Formula  Space group  System  measured  Functional  Remark  ΔE<sub>f</sub> [eV atom⁻¹]
Sn<sub>2</sub>SrAs<sub>2</sub>  R-3m  -  -  DFT (PBEsol)  -  -0.56
GeBi2S2Te2  I-4m2  -  -  DFT (PBEsol)  doubtful: it includes the strain energy of another functional's geometry  -0.09
GeSb<sub>2</sub>S<sub>4</sub>  I-4m2  -  -  DFT (PBEsol)  -  -0.21
WTeMoO<sub>9</sub>  P2/m  -  -  DFT (PBEsol)  -  -1.61
Al<sub>2</sub>Ni  I4/mmm  -  -  PET-OMat-S (machine-learned potential)  -  -0.39
Ta<sub>2</sub>LiNaS<sub>6</sub>  Cmmm  -  -  DFT (PBEsol)  -  -0.93
Ga<sub>2</sub>PdLa  Cmmm  -  -  DFT (PBE)  -  -0.76
sylvanite (AgAuTe<sub>4</sub>)  -  -  -  PBE+D3  -  -0.04
hafnium pentatelluride  -  2D sheet  -  DFT-LDA  doubtful: it includes the strain energy of another functional's geometry  -0.38
cubic tin(IV) oxide  Pa-3  -  SnO2 (tetragonal, P42/mnm): formation enthalpy = -581 kJ/mol, or -2.01 eV/atom (293 K)  MACE-MPA-0 (machine-learned potential)  -  -1.72
SnGe<sub>3</sub>S<sub>2</sub>Se<sub>2</sub>  Imm2  -  -  rev-vdW-DF2  -  -0.33
CuPt-ordered In<sub>2</sub>AsSb  -  -  -  WC  -  -0.11
SnNbPb<sub>2</sub>S<sub>6</sub>  P4/mmm  -  -  DFT (PBE)  -  -0.33
In<sub>2</sub>BN<sub>3</sub>  Cmc2<sub>1</sub>  -  -  PET-OMat-S+D3(BJ) (machine-learned potential)  -  -0.27
Ir<sub>2</sub>CoRuSi<sub>8</sub>  P2/m  -  -  DFT-LDA  -  -0.50
PdCoTe<sub>4</sub>  P2/m  -  -  DFT-LDA  -  -0.32
ditantalum pentoxide  Cmmm  -  Ta2O5 (β): formation enthalpy = -489 kcal/mol (powder, 298.15 K, combustion bomb calorimetry)  r2SCAN meta-GGA  doubtful: it includes the strain energy of another functional's geometry  -3.10
AgAu  R-3m  -  Ag0.5Au0.5 (alloy, Fm-3m): formation enthalpy = -0.95 kcal/mol, or -0.0412 eV/atom (solid solution)  r2SCAN meta-GGA  -  -0.06
NaSbHf<sub>2</sub>O<sub>6</sub>  I-42m  -  -  MACE-MPA-0 (machine-learned potential)  -  -2.72
SnC<sub>11</sub>  P-6m2  -  -  PET-OMat-S (machine-learned potential)  doubtful: it includes the strain energy of another functional's geometry  1.84
W<sub>2</sub>SSe<sub>2</sub>Te  P3m1  -  -  vdW-DF-C09  -  -0.48
HfWSi<sub>2</sub>  Pmc2<sub>1</sub>  -  -  DFT-LDA  doubtful: it includes the strain energy of another functional's geometry  -0.39
AlY<sub>2</sub>InN<sub>4</sub>  P3m1  ordered P3m1 structure with 10% unlike-atom pairs  -  DFT (PBEsol)  -  -1.06
ScLuCaTe<sub>2</sub>Se<sub>2</sub>  P2/m  -  -  r²SCAN+SOC  doubtful: it includes the strain energy of another functional's geometry  -1.83
ReWTa  Amm2  -  -  DFT-LDA  doubtful: it includes the strain energy of another functional's geometry  -0.11
Ti<sub>4</sub>SiC  Imma  -  -  rev-vdW-DF2  doubtful: it includes the strain energy of another functional's geometry  -0.30
CoPtSi<sub>2</sub>  Pmn2<sub>1</sub>  -  -  AM05  -  -0.66
MnKP<sub>2</sub>S<sub>7</sub>  C2  -  -  DFT (PBE)  -  -0.52
Al<sub>3</sub>As<sub>2</sub>Sb  Cm  -  -  r²SCAN+D4  doubtful: it includes the strain energy of another functional's geometry  -0.45
SrMn6B4  P-3m1  -  -  DFT (PBE)  -  0.10
RuCoGeAl  P4mm  -  -  MACE-MPA-0 (machine-learned potential)  -  -0.41
NbWMo2S8  P3m1  -  -  r2SCAN meta-GGA  doubtful: it includes the strain energy of another functional's geometry  -1.02